Computed values

| Formula | Symmetry | System | Method | Remark | Result |
|---|---|---|---|---|---|
| clean Cu(100) surface | - | C atom (bonded to 3 H and C; one of 2 alike) of intact adsorbed iPrOH, adsorbate coverage of 0.99 per nm² | RPBE ΔSCF on r2SCAN+rVV10 geometries | not checked against measurements; the hole is probably overscreened in this small cell | core-level C 1s binding-energy shift (relative to C bonded to 3 H and C in gaseous iPrOH, a mean over 2 such atoms, after adding the adsorbate-free surface's work function) -0.58 eV |
| hydroxylated monoclinic ZrO2(-111), with 4.5 bridging OH per nm² | - | O atom (bonded to C and Si, and to Zr of the surface; one of 3 alike) of intact adsorbed Si(OEt)4, coverage 0.75 per nm² | r2SCAN+rVV10 | a bond of the surface opens | bond length O-C 1.45 Å; bond length O-Si 1.73 Å; bond length O-Zr (to the surface) 2.33 Å; height above the adsorbate-free surface's top heavy atom 0.7 Å |
| dissociation step *Co(PF3)3 → *Co(PF3)2 + *PF3 on the (110) facet of CoSi2 terminated by both Co and Si | - | - | harmonic transition-state theory on optB88-vdW//rev-vdW-DF2 | the same calculation in rev-vdW-DF2 missed its lab check on barriers | log10 of the forward rate constant in s⁻¹ (200 °C) 4.3; log10 of the forward rate constant in s⁻¹ (300 °C) 5.7; log10 of the forward rate constant in s⁻¹ (400 °C) 6.8; log10 of the backward rate constant in s⁻¹ (300 °C, per site at unit coverages) 2.8 |
| amorphous phase of Hf2Si2O5N2 | - | reaction Si-O + H2 → Si-H + H-O of one molecule with one Si-O bond, at one 1.59 Å bond picked as typical, with the attacked Si bonded to 2 O and 2 N, and the leaving O to 1 Si and 1 Hf at an angle of 171° to the bond | r2SCAN+rVV10 | barely checked against measurements; a learned potential made the glass; other bonds change too; probably about 0.2 eV too low, to judge by coupled cluster on molecules; the search is unsure in glasses with a metal; the attacked bond doesn't fully break | transition-state energy (relative to the free gas and the empty glass) 2.39 eV; activation barrier (from the molecule's lowest state beside the bond) 2.68 eV |
| the reaction SiClCH2CHCH2* → SiCH2CHCH2* + Cl* on Ni/Si-terminated NiSi(010) (axes b < a < c) | - | - | rev-vdW-DF2 | this method missed its lab check | activation barrier from the adsorbed reactant 0.30 eV |
| Ge4SeS3 | P-1 | P incorporated on the Se sublattice, ordered phase of the alloy | DFT-HSE06 | may be too deep; not checked against measurements | transition level above valence band (0/-1) 0.19 eV; transition level below conduction band (0/-1) 1.45 eV |
| Si(100)-(2×1) surface with every surface dimer terminated by one Br per atom | - | etch step (*Si)2SiBr2 + Cl(g) → (*Si)SiBr2Cl + *Si• (Cl• breaking the Si-Si back bond; once the site has reacted with 1 Br2), 1.18 nm² surface cell | r2SCAN+rVV10 | includes the strain of a crowded layer; its electronic state is in doubt; one ligand starts as a bridge to another atom; other bonds change too; without the halogen atom's spin-orbit coupling | zero-point correction to the transition-state energy (relative to the separated reactants) 0.00 eV |
| gaseous VH(vinyl)3⁻ | - | triplet, rearranged, anion of: hydridotrivinylvanadium | ωB97X-D3(BJ) | - | zero-point energy 3.465 eV |
| reaction Cu(Me-amd)* → Cu* + Me-amd* on Al-terminated θ-CuAl2(001) precovered with 6.8 CH3 per nm² | - | 1.46 nm² cell, Me-amd: N,N'-dimethylacetamidinate | harmonic transition-state theory on r2SCAN+rVV10//rev-vdW-DF2 | the same calculation in rev-vdW-DF2 missed its lab check on clean surfaces' barriers; the surface itself rearranges; the layer rearranges into a higher form than its reference, and a lower one may exist; the saddle has no imaginary mode on a rigid slab; may be too fast, as any rise to the separated fragments isn't counted | log10 of the forward rate constant in s⁻¹ (200 °C) 7.5; log10 of the forward rate constant in s⁻¹ (300 °C) 8.3; log10 of the forward rate constant in s⁻¹ (400 °C) 8.8 |
| gaseous TiF2(NH3) | - | name: amminedifluorotitanium | binary-encounter-Bethe (BEB) theory on G0W0 levels//ωB97X-D3(BJ) | not checked against measurements | electron-impact ionization rate coefficient (Maxwellian electrons, kT = 2 eV) 6.8e-16 m³/s; electron-impact ionization rate coefficient (Maxwellian electrons, kT = 3 eV) 3.2e-15 m³/s; electron-impact ionization rate coefficient (Maxwellian electrons, kT = 5 eV) 1.5e-14 m³/s; electron-impact ionization rate coefficient (Maxwellian electrons, kT = 10 eV) 6.5e-14 m³/s |
| amorphous InGaZnO4 containing an O_i defect | - | at a site where it rests at charge 0 as a peroxide ion, with O bonded to Ga at 1.86 Å, and O bonded to Zn at 2.01 Å, In at 2.15 Å, Fermi level at the conduction band minimum, against ½O2 | DFT-HSE06 | a learned potential made the glass; not checked against measurements, and a related check on crystals missed; one site in one model; includes a lasting rearrangement of the glass | formation energy (charge -2) -1.43 eV |
| Al4Sb3As | P-43m | Sr incorporated on the Al sublattice, ordered phase of the alloy | G₀W₀@r2SCAN + r2SCAN+rVV10 relaxation energies | spin-orbit coupling matters here, and is left out; not converged with the cell's size; not checked against measurements | transition level above valence band (0/-1) 0.54 eV |
| rock-salt MgO | - | B–N defect pair (B_Mg–N_O), charge -1, spin 1/2, about Cs symmetry, nucleus: O with 5 Mg at 1.97 to 2.08 Å, 2.4 Å from the atom with the most spin, mean of 2 alike | DD-PBE0 on HSE06 geometries | this charge is never the stable one | isotropic ¹⁷O hyperfine coupling a -53.5 MHz; axial ¹⁷O hyperfine coupling b (A∥ = a + 2b) -5.98 MHz; quadrupole coupling eQVzz/h of ¹⁷O 0.93 MHz; net spin on the atom (in its Voronoi cell) 0.044 electrons |
| HfO2 | Pca21 | Ta incorporated on the Hf sublattice, charge -2, spin 1/2, about C1 symmetry, nucleus: Hf with 7 O at 2.07 to 2.21 Å, 3.51 Å from the atom with the most spin | PBEsol on HSE06 geometries | this charge is never the stable one; the electron may be partly the host's own | net spin on the atom (in its Voronoi cell) 0.006 electrons |
| Si–Si bond rupture in aqueous medium with OH⁻ as the etching species (silicon represented by the cluster Si(OH)3–SiH(SiH3)2) | - | 1 M etchant, 3 more waters treated explicitly, associative channel | ωB97M-V/SMD//B3LYP-D4 | this method missed its lab check | electronic energy of the product complex relative to the separated reactants -181.1 kJ/mol |
| vapor-phase ligand metathesis of SiHCl3 with BBr3 giving SiHBrCl2 and BBr2Cl | - | - | ωB97M-V//ωB97X-D3(BJ) | not checked against measurements | activation enthalpy at 298 K (from separated reactants, singlet path) 117.2 kJ/mol |
| a-SiO2 terminated by OH at an areal density of 4.1 nm⁻² | - | band of the skeletal bend at N bonded to two C and Hf (mixed with the skeletal bend at Hf bonded to N and four O; one mode per cell) at the reacting site after the step O-H* + (O)2Hf(NEtMe)2* → (O)3Hf(NEtMe)* + HNEtMe (earlier: Hf(NEtMe)4 binds at O-H and loses NEtMe as HNEtMe, then the grafted group loses NEtMe as HNEtMe to another O-H), cell area 1.5 nm² | r2SCAN+rVV10 | one small patch, and a learned potential made the glass; the product may have lower forms | share of the named motion in the band 43 % |
| initially bare bixbyite Y2O3(111), after replacing 4.6 O per nm² by S | - | 1.94 nm² cell | rev-vdW-DF2//r2SCAN+rVV10 | a rebuilt layer, which a real surface needn't reach | shift of the vacuum level from the unmodified surface (against the potential deep in the slab) 1.75 eV |
| elementary step CHCHCCH(O)CH2CHCC* + * → CHCHCCHO* + CH2CHCC* on Rh(100) | - | - | RPBE//rev-vdW-DF2 | not checked against measurements | reaction energy (each species adsorbed separately) -0.79 eV |
| non-crystalline Ga-Zn oxide of metal composition Ga:Zn = 1:2 | - | O atom (bonded to 2 Ga and 1 Zn; 2.78 Å from the defect) at an O vacancy holding one H (charge +1; as H on metal; the missing O was bonded to 1 Ga and 3 Zn; nearest metals Zn at 1.8 Å, Zn at 1.9 Å, Zn at 2.8 Å, Ga at 3.0 Å and Zn at 3.2 Å) | LAK on r2SCAN geometries | such values missed their lab check; a learned potential made the glass; includes a lasting rearrangement of the glass | quadrupole coupling C_Q of ¹⁷O 4.82 MHz |
| bond cleavage in CH3CH2I* to yield C2H5* and I* on Mo(110) with an acetylacetonate adlayer of 2.3 ligands nm⁻² | - | 1.75 nm² cell, acac: acetylacetonate | r2SCAN+rVV10//rev-vdW-DF2 | the same calculation in rev-vdW-DF2 missed its lab check on clean surfaces' barriers; the layer has a lower arrangement that the search missed | activation barrier from the adsorbed reactant 0.68 eV |
| ZrSiO4 | I41/amd | F on O's site next to Y on Zr's site, in its lowest form at each charge | DFT-r2SCAN | not checked against measurements | relaxation volume (charge 0) 8.0 Å³; slope of the formation energy with tensile biaxial strain in the (001) plane (charge 0) -131 meV/%; slope of the formation energy with tensile strain under uniaxial stress along [100] (charge 0, minimum over orientations) -77 meV/%; slope of the formation energy with tensile strain under uniaxial stress along [100] (charge 0, maximum over orientations) -49 meV/% |
| first intermediate of F⁻ attack on the Si-N bond of the silicon nitride cluster model Si(NH2)2(OH)-NHSiH3 in aqueous solution | - | 6 further explicit waters, etchant at 1 mol/L, associative path; at this point: adduct | ωB97M-V/SMD//B3LYP-D4 | - | Si-N Wiberg bond order (bond to the leaving group) 0.70; intrinsic atomic orbital charge on the central Si 1.77 e; intrinsic atomic orbital charge on the leaving N -1.16 e; Si-F Wiberg bond order (new bond) 0.42 |
| reaction HCOOH* → HCO* + OH* on Ru(10-15) precovered with 2.2 tmm per nm² | - | 1.35 nm² cell, tmm: trimethylenemethane | RPBE//rev-vdW-DF2 | the layer rearranges into a lower form than its reference; an adsorbed state may be short-lived; the layer has a lower arrangement that the search missed; counts from the reactant's rearranged layer; the search may have missed a lower arrangement of the layer | activation barrier from the adsorbed reactant 0.37 eV |
| non-crystalline In-Zn oxide of metal composition In:Zn = 2:1 | - | Zn atom (bonded to 4 O; 3.10 Å from the defect) at two interstitial H from a split H2 (charge 0; as one H on metal and a hydroxyl; the metals nearest to either H are Zn at 1.7 Å, In at 2.1 Å, In at 2.6 Å, In at 2.8 Å and In at 2.9 Å) | DFT-r2SCAN | such values missed their lab check; a learned potential made the glass; the sign means little, as η is near 1 | quadrupole coupling C_Q of ⁶⁷Zn -16.7 MHz; field-gradient asymmetry η 0.93 |
| five-coordinate site of ScF3(100) | - | ligand transfer F* + GeCl4 → Cl* + GeFCl3, which hands Cl to a top Sc atom (originally bonded to 5 F), 1.62 nm² surface cell | r2SCAN+rVV10 | - | length of the new Cl-Sc bond in the product 2.66 Å |
| non-crystalline Ga-Zn oxide of metal composition Ga:Zn = 1:1 | - | O atom (neighbours Ga at 1.83 Å (which has 4 O), Ga at 1.86 Å (4 O), Zn at 1.91 Å (4 O)), no defects, quench #7, broadening = 1 eV, energy calibrated to expt. ZnO peak | r2SCAN with a full core hole | not checked against measurements; a learned potential made the glass | peak cross-section of the O K-edge absorption (1st of 2 peaks) 1.33 Mb; peak cross-section of the O K-edge absorption (2nd of 2 peaks) 0.46 Mb |
| reaction H2* + I* → HI* + H* on Al-terminated Al3Ti(110) precovered with 6.4 I per nm² | - | surface cell area 1.4 nm² | rev-vdW-DF2 | the layer has a lower arrangement that the search missed; the surface itself rearranges; a reactant or product has no intact minimum | H-H distance in the transition state (breaking bond) 1.36 Å; H-I distance in the transition state (forming bond) 1.71 Å; magnitude of the transition state's imaginary frequency (rigid slab) 18 cm-1; net Bader charge on the adsorbate in the transition state -0.79 e |
| free-standing Hf0.5Zr0.5O2 slab (parent phase: polar orthorhombic Pca21, orientation: (011), cation layers: 12) | - | [001] polar axis, Hf and Zr on alternating atomic planes, pristine surfaces | r2SCAN+rVV10 | not checked against measurements; it may have no barrier to the lower form; only metastable | effective coordination number in cation layer 1 (counted from the polarization's positive face) 4.5; effective coordination number in cation layer 2 (counted from the polarization's positive face) 6.3; effective coordination number in cation layer 3 (counted from the polarization's positive face) 6.6; effective coordination number in cation layer 4 (counted from the polarization's positive face) 6.5; effective coordination number in cation layer 5 (counted from the polarization's positive face) 6.5; effective coordination number in cation layer 6 (counted from the polarization's positive face) 6.4 |
| near-interface In dangling bond back-bonded to two As and two O atoms at Al2O3 on In-terminated InAs(001) | - | 1.0 Å into the InAs from interface 1, the upper cation-terminated (001) face of InAs against Al2O3, total charge +1, reaction: In-H → bare In + H in a nearby bond | DFT-r2SCAN | one path at one site in one model; the bonds that change differ from those named; may include a change elsewhere in the stack; only H's modes are counted, with one too many at the saddle; not checked against measurements | zero-point correction to the forward barrier (with hydrogen) -0.027 eV; zero-point correction to the forward barrier (with deuterium) -0.019 eV; zero-point correction to the reverse barrier (with hydrogen) -0.019 eV; zero-point correction to the reverse barrier (with deuterium) -0.014 eV; zero-point correction to the reaction energy (with hydrogen) -0.008 eV; zero-point correction to the reaction energy (with deuterium) -0.005 eV |
| lutetium-doped ZrO2 in the polar Pca2_1 phase, Lu on 6.25% of cation sites with compensating V_O on 1.56% of O sites | - | on a (111) polar-phase template at +2% epitaxial strain, in its own energetically favored orientation, one Zr30Lu2O63 quasirandom configuration | r2SCAN+rVV10 | - | mean Bader charge of Lu 2.21 e; mean Bader charge of Zr 2.69 e; mean Bader charge of O -1.35 e |
| a-InGaZnO (In:Ga:Zn = 10:1:1) | - | O atom (neighbours In at 2.16 Å (which has 6 O), In at 2.16 Å (6 O), In at 2.18 Å (6 O), In at 2.19 Å (5 O); 3.65 Å from the defect) at an O vacancy (charge +2; the missing O was bonded to 2 In and 1 Ga; nearest metals Ga at 2.1 Å, In at 2.4 Å, In at 2.4 Å, Zn at 2.9 Å and In at 3.5 Å), 1 eV broadening applied, energy calibrant: measured ZnO peak | r2SCAN with a full core hole | such values missed their lab check; a learned potential made the glass | onset of the O K-edge absorption (where the cross-section reaches 0.25 Mb) 531.74 eV; centroid of the O K-edge absorption (over 528 to 548 eV) 538.32 eV; peak energy of the O K-edge absorption (1st of 2 peaks) 533.6 eV; peak energy of the O K-edge absorption (2nd of 2 peaks) 537.1 eV |